When ZnS (R-3m) is calculated with r2SCAN0, the computed energy gap is 4.24 eV. As measured, ZnS (sphalerite, F-43m) has a band gap of 3.6 eV.
When NiCu (C2/m) is calculated with AM05, the computed energy gap is 0.00 eV.
When HfSTe (C2/m) is calculated with N12-SX, the computed energy gap is 0.00 eV.
We ran DFT (r2SCAN) on V4GaGeC2 (P-6m2) and found that its computed energy gap is 0.00 eV.
When Ca4N2ClI (P-6m2) (-2% uniaxial strain along [11-20]) is calculated with r2SCAN0, the computed energy gap is 4.33 eV.
When SnGe2O6 (P-31m) is calculated with r2SCANh, the computed energy gap is 3.30 eV.
We ran hybrid DFT (HSE06) on TiHfAu (P-3m1) and found that its computed energy gap is 0.00 eV.
We ran PBEsol+DMFT on MoGaO4 (Cmmm) and found that its computed energy gap is 0.00 eV.
When CdZn3SeS2Te (Cm) is calculated with optB86b-vdW, the computed energy gap is 0.27 eV.
We ran hybrid DFT (HSE06) on Ru2PdAl2 (Fmm2) and found that its computed energy gap is 0.00 eV.
When Al6P5As (Pmm2) (on the lattice of Ga6P5As) is calculated with DD-RSH-CAM, the computed energy gap is 2.13 eV.
When Bi3SbTe4I4 (P3m1) is calculated with DFT (LDA), the computed energy gap is 0.95 eV.
We ran DFT (LDA) on YScAl2N4 (C2/m) (+2.4% biaxial strain in the (010) plane, other dimensions held) and found that its computed energy gap is 0.72 eV.
We ran HSE12s on NaSbSe2 (R-3m) and found that its computed energy gap is 1.11 eV. When NaSbSe2 (Fm-3m) is measured, the band gap is 1.3 eV (298 K, approximate).
We ran N12 on InCu2Ga3O6 (C2/m) and found that its computed energy gap is 0.00 eV.
We ran DFT (LDA) on NbWRu6Si4 (I4/mmm) and found that its computed energy gap is 0.00 eV.